First-principles data

Task: estimate the r2SCAN-D4//PBE0-D3(BJ) result for the gas-phase reaction SiHMe3 → SiMe2 + CH4 (remark: the same calculation in ωB97M-V missed its lab check).
Answer: activation enthalpy at 298 K (one step) 299.0 kJ/mol

Q: What does r2SCAN-D4//PBE0-D3(BJ) give for the gas-phase reaction Si(CH3)3(OC(CH3)(CHC(CH3)(O))) → Hacac + Si(CH2)(CH3)2 (Hacac: acetylacetone (enol)) (remark: the same calculation in ωB97M-V missed its lab check on main-group barriers)?
A: The activation enthalpy at 298 K (one step) is 287.3 kJ/mol.

Task: estimate the CCSD(T)//PBE0-D3(BJ) result for the gas-phase reaction ZnMe(OEt) → ZnHMe + MeCHO (remark: not checked against measurements).
Answer: activation enthalpy at 298 K (one step) 142.9 kJ/mol

Q: What does r2SCAN-D4//PBE0-D3(BJ) give for the gas-phase reaction GaH3 + NH3 → GaH2(NH2) + H2 (remark: not checked against measurements; the barrier from the reactants' complex may be much higher)?
A: The activation enthalpy at 298 K (one step, from separated reactants) is 43.5 kJ/mol.

Q: What does RPBE//PBE0-D3(BJ) give for the gas-phase reaction Pt(CH3)2(CO)2 → Pt(CO)2 + C2H6 (remark: the same calculation in ωB97M-V missed its lab check on main-group barriers)?
A: The activation enthalpy at 298 K (one step) is 170.3 kJ/mol.

Q: What does PBE0-D3(BJ) give for the gas-phase reaction WO2Cl2 + HF → WO2FCl + HCl (remark: not checked against measurements; the barrier from the reactants' complex may be much higher)?
A: The activation enthalpy at 298 K (one step, from separated reactants) is 39.4 kJ/mol and the activation entropy at 298 K and 1 bar (one step, from separated reactants) is -142 J/(mol K).

Q: What does ωB97M(2)//PBE0-D3(BJ) give for the gas-phase reaction Zn(C2H5)(hfac) → ZnH(hfac) + C2H4 (hfac: hexafluoroacetylacetonate) (remark: the same calculation in ωB97M-V missed its lab check on main-group barriers)?
A: The activation enthalpy at 298 K (one step) is 196.8 kJ/mol.

Task: estimate the r2SCAN-D4//PBE0-D3(BJ) result for the gas-phase reaction IrCl(CO)2 + H2 → IrH(CO)2 + HCl (remark: not checked against measurements; the saddle lies below the separated products; oxidative addition wasn't searched).
Answer: activation enthalpy at 298 K (one step, from separated reactants) 48.1 kJ/mol

Task: estimate the PBE0-D3(BJ)//ωB97X-D3(BJ) result for the gas-phase abstraction Ru(PhEt)(chd) + OH → Ru(cyclo[CH2CHCHCHCHCH])(PhEt) + H2O (PhEt: ethylbenzene, chd: 1,3-cyclohexadiene) (remark: the same calculation in ωB97M-V missed its lab check on activation energies; part of the path wasn't followed, so the barrier may be higher).
Answer: activation enthalpy at 298 K (from separated reactants, doublet path) -69.1 kJ/mol

Task: estimate the r2SCAN-D4//PBE0-D3(BJ) result for the gas-phase reaction Al(iPr-amd)Cl2 → Al(CH3)Cl2 + CH3CH(CH3)NC(CH3)NCHCH3 (iPr-amd: N,N'-diisopropylacetamidinate) (remark: the same calculation in ωB97M-V missed its lab check on main-group barriers; the saddle lies below the separated products; a bond opens before this saddle, over an unknown barrier).
Answer: activation enthalpy at 298 K (one step) 235.4 kJ/mol

Task: estimate the ωB97M-V//PBE0-D3(BJ) result for the gas-phase reaction CH3CH(CH3)CHC(CH3)CH3 → Hdmpd + H2 (Hdmpd: 2,4-dimethyl-1,3-pentadiene) (remark: this method missed its lab check on main-group barriers).
Answer: activation enthalpy at 298 K (one step) 274.0 kJ/mol

Q: What does PW6B95-D3(BJ)//ωB97X-D3(BJ) give for the gas-phase protolysis SiH2Cl2 + HI → SiHCl2I + H2 (remark: the same calculation in ωB97M-V missed its lab check on activation energies)?
A: The activation enthalpy at 298 K (from separated reactants, singlet path) is 147.9 kJ/mol.

Q: What does PBE0-D3(BJ)//ωB97X-D3(BJ) give for the gas-phase reaction Hf(CH3O)(MeCp)2(CH3) + SiH3OH → Hf(OSiH3)(CH3O)(MeCp)(CH3) + MeCpH (second reactant: a molecular model of a lone silanol, in its smallest model; surface modeled: silica; MeCpH: 1-methylcyclopentadiene) (remark: not checked against measurements)?
A: The activation enthalpy at 298 K (from separated reactants, singlet path) is 43.1 kJ/mol.

Q: What does r2SCAN-D4//ωB97X-D3(BJ) give for the vapor-phase reaction of (acetylacetonato)(1,5-cyclooctadiene)iridium with Si$_2$H$_6$ yielding Ir(SiH$_3$)$_2$(acac)(cod) (acac: acetylacetonate, cod: 1,5-cyclooctadiene) (remark: the same calculation in ωB97M-V missed its lab check on activation energies)?
A: The activation enthalpy at 298 K (from separated reactants, singlet path) is 37.5 kJ/mol.

Task: estimate the CCSD(T)//PBE0-D3(BJ) result for the gas-phase reaction RuBr3 + SiH4 → RuHBr2 + SiH3Br (remark: not checked against measurements; the program warned about an electronic state; oxidative addition wasn't searched).
Answer: activation enthalpy at 298 K (one step, from separated reactants) -17.2 kJ/mol

Q: What does ωB97M-V//PBE0-D3(BJ) give for the gas-phase reaction Mg(NiPr2)2 → MgH(NiPr2) + iPrN=CMe2 (remark: not checked against measurements; the saddle lies below the separated products)?
A: The activation enthalpy at 298 K (one step) is 118.0 kJ/mol, the Gibbs energy of activation at 298 K and 1 bar (one step) is 121 kJ/mol, the Gibbs energy of activation at 500 K and 1 bar (one step) is 121 kJ/mol and the Gibbs energy of activation at 700 K and 1 bar (one step) is 121 kJ/mol.